First-principles data

Formula & Space group & Theory & Result & experiment \\
\hline
Ag2CdSiSe3S & Cm & r²SCAN+rVV10 & density 5.33 g/cm³; energy above competing phases 43 meV/atom; cohesive energy 3.40 eV/atom & - \\
YRuGa3 & Pm-3m & r²SCAN+rVV10 & density 7.71 g/cm³; energy above competing phases 13 meV/atom; cohesive energy 4.67 eV/atom; states at Fermi level 0.33 per eV per atom & - \\
TmCoSi3 & No. 65 & r²SCAN & density 6.55 g/cm³; energy above competing phases 5 meV/atom; states at Fermi level 0.47 per eV per atom & - \\
Zr3Si & No. 86 & r²SCAN+rVV10 & density 6.11 g/cm³; energy above competing phases 27 meV/atom; cohesive energy 6.30 eV/atom; states at Fermi level 1.01 per eV per atom & - \\
alpha-trizinc diphosphate & - & r²SCAN & density 3.83 g/cm³; energy above competing phases -20 meV/atom; cohesive energy 4.74 eV/atom & density = 3.83 g/cm³ (monoclinic) \\
Ga4SnO8 & No. 12 & r²SCAN+rVV10 & density 5.86 g/cm³; energy above competing phases 17 meV/atom; cohesive energy 5.04 eV/atom & - \\
K2CuAs & No. 63 & r²SCAN & density 3.24 g/cm³; cohesive energy 2.57 eV/atom & - \\
TiMn15Ni16 & No. 225 & r²SCAN & density 7.51 g/cm³; energy above competing phases 10 meV/atom; cohesive energy 4.28 eV/atom; states at Fermi level 0.59 per eV per atom & - \\
MnAlSi & No. 107 & r²SCAN & density 5.13 g/cm³; energy above competing phases 28 meV/atom; cohesive energy 4.12 eV/atom & - \\
La2IrZn3 & No. 8 & r²SCAN & density 8.59 g/cm³; energy above competing phases 28 meV/atom; cohesive energy 3.75 eV/atom; states at Fermi level 0.57 per eV per atom & - \\
BaHCl3 & No. 11 & r²SCAN+rVV10 & density 2.98 g/cm³; energy above competing phases 90 meV/atom; cohesive energy 3.68 eV/atom & - \\
BeSiP2 & I-42d & r²SCAN & density 2.46 g/cm³; energy above competing phases -153 meV/atom; cohesive energy 4.26 eV/atom & - \\
VCr2Si6 & No. 21 & r²SCAN & density 5.01 g/cm³; energy above competing phases 25 meV/atom; cohesive energy 4.71 eV/atom; states at Fermi level 0.24 per eV per atom & - \\
Cr2UO6 & No. 162 & r²SCAN+U & density 7.25 g/cm³; energy above competing phases -9 meV/atom & Cr2UO6 (phase not stated): density = 7.31 g/cm³ (calculated from X-ray cell, powder X-ray diffraction) \\
inverse spinel Zn2SnO4 & Imma & r²SCAN+rVV10 & density 6.48 g/cm³; energy above competing phases 14 meV/atom; cohesive energy 4.38 eV/atom & Zn2SnO4 (spinel, Fd-3m): density = 6.393 g/cm³ (X-ray density) \\
V5Cr & No. 65 & r²SCAN & density 6.51 g/cm³; energy above competing phases 15 meV/atom; cohesive energy 4.43 eV/atom; states at Fermi level 1.26 per eV per atom & - \\
bismuthinite (bismuth sulphide) & No. 62 & r²SCAN+rVV10 & density 6.37 g/cm³; cohesive energy 3.30 eV/atom & density = 6.7 g/cm³, cohesive energy = 1393.7 kJ/mol (298 K, enthalpy of atomisation at 298.15 K) \\
Rb2MoSe4 & No. 62 & r²SCAN+rVV10 & density 4.23 g/cm³; energy above competing phases -20 meV/atom; cohesive energy 3.62 eV/atom & - \\
ScNbSb & No. 139 & r²SCAN+rVV10 & density 6.84 g/cm³; energy above competing phases 24 meV/atom; cohesive energy 5.32 eV/atom; states at Fermi level 0.58 per eV per atom & - \\
CaScBi & No. 129 & r²SCAN & density 5.66 g/cm³; energy above competing phases 39 meV/atom; cohesive energy 3.58 eV/atom; states at Fermi level 0.70 per eV per atom & - \\
Sc2Sn2O7 & Pmmn & r²SCAN+rVV10 & density 5.82 g/cm³; energy above competing phases 134 meV/atom; cohesive energy 5.92 eV/atom & - \\
Ca3SiO & Pnma & r²SCAN+rVV10 & density 2.65 g/cm³; energy above competing phases -30 meV/atom; cohesive energy 4.54 eV/atom & - \\
TlO(OH) & No. 31 & r²SCAN & density 8.70 g/cm³; energy above competing phases -1 meV/atom & - \\
BaTe2 (barium ditelluride) & No. 140 & r²SCAN+rVV10 & density 5.63 g/cm³; energy above competing phases -5 meV/atom; cohesive energy 3.84 eV/atom & - \\